DFT results

r2SCAN molecular dynamics run on WSe2, tungsten recoil atom, 2H, bonded to 6 Se, 150 atoms at 0 K, r2SCAN+rVV10 lattice, kick [-1 0.52 0.48 0.11], 36° off bond, 0.9 Å impact parameter with the W atom 3.2 Å ahead (remark: not checked against measurements; from the kinematics of one head-on collision with a free atom) finished: E_min of H ions to transfer Ed (any surviving defect) = 2260 eV, E_min of He ions to transfer Ed (any surviving defect) = 589 eV, E_min of B ions to transfer Ed (any surviving defect) = 234 eV, E_min of F ions to transfer Ed (any surviving defect) = 145 eV, E_min of Ar ions to transfer Ed (any surviving defect) = 83.7 eV, E_min of As ions to transfer Ed (any surviving defect) = 59.7 eV